Computed values

| Formula | Space group | System | Method | Remark | Result | experiment |
|---|---|---|---|---|---|---|
| TaPd | P4/nmm | - | LDA | - | DOS near EF (about ±0.2 eV) 0.579 states/eV per atom; mean magnitude of the group velocity on the Fermi surface 4.365 10⁵ m/s | - |
| Fe2Si | P-3m1 | under uniaxial strain of +0.8% in the [0001] direction | PBEsol | - | mean lateral strain ε_lat -0.181 % | - |
| P4SO6 | P21/c | at 2 GPa | r2SCAN+rVV10 | - | me* 1.20 m0 | - |
| PbHfSn2O6 | P4mm | - | GW (G₀W₀@r2SCAN) | - | calculated E_gap 2.82 eV | - |
| PtBaTl2O4 | I-4m2 | with the lattice vectors of K2BaPtO4 | r2SCAN | doubtful: a missing or small moment may come from starting with too little spin, or none | DOS near EF (about ±0.2 eV) 1.159 states/eV per atom | - |
| SnPAs2 | R3m | - | HISS | - | calculated E_gap 0.00 eV | - |
| Sn3O4 | P2_1/c | uniaxial ε_[001] = +1.5%, ε⊥ = 0 | HSE06 | - | calculated direct band gap 2.739 eV | - |
| V2CSb | P6_3/mmc | with the lattice vectors of Ti2CSb | PBEsol+DMFT | - | calculated E_gap 0.00 eV | - |
| CdAs2 | I4_122 | - | PBEsol | - | calculated E_gap 0.25 eV | band gap = 1.0 eV (approximate value, crystalline) |
| ZnMgC2N4 | R-3m | - | HSE06 | - | me* 0.78 m0 | - |
| Ni3Pt3Fe2 | Cm | - | r2SCAN | - | formation energy -0.09 eV/atom | - |
| Pd7LuCa2P3 | I-4m2 | - | HSE06 | - | calculated E_gap 0.00 eV | - |
| TaTiRu2 | P4/mmm | - | r2SCAN | - | formation energy -0.60 eV/atom | - |
| Na2K2PoS | P4/nmm | - | PET-MAD-S 1.6+D3(BJ) (machine-learned potential) | - | formation energy -1.22 eV/atom | - |
| FePd6Sb | P4/mmm | -1.5% biaxial strain in the (001) plane | PBEsol | - | magnetic moment 0.58 μB per atom | - |
| Nb3Ta5 | Im-3m | - | PET-OMat-S (machine-learned potential) | - | formation energy 0.00 eV/atom | - |
| HfAg3NaTe4 | P-43m | - | r2SCAN | - | bulk modulus B0 29 GPa | - |
| C22H25Br2NO2S2Si | P-1 | - | RS-DDH | - | calculated direct band gap 3.427 eV | - |
| Cu5Ni2Ru | C2/m | - | MACE-MPA-0 (machine-learned potential) | - | formation energy 0.12 eV/atom | - |
| PtMo3S7Te | Pm | - | r2SCAN+D3(BJ) | - | shortest Te–neighbor distance in the first coordination shell 2.717 angstrom; distance from Te to its farthest first-shell neighbor 2.717 angstrom | - |
| CHN | I4mm | P = 4 GPa | PET-OMAD-S+D3(BJ) (machine-learned potential) | without LO-TO splitting | highest phonon wavenumber at q = 0 (without LO–TO splitting) 3021 cm^-1 | - |
| CrZn | P4/nmm | spins 90° spiral | r2SCAN | - | magnetic moment 0.00 μB per atom | - |
| CoCaSb2 | P4/nmm | - | LDA | - | DOS near EF (about ±0.2 eV) 0.588 states/eV per atom; spin polarization P close to the Fermi level 5.99 %; max. atomic spin moment ms 0.536 μB; mL (most magnetic element) 0.040 μB | - |
| Mg2Cd3S4Se | I-4m2 | - | HSE06 | - | calculated direct band gap 2.774 eV | - |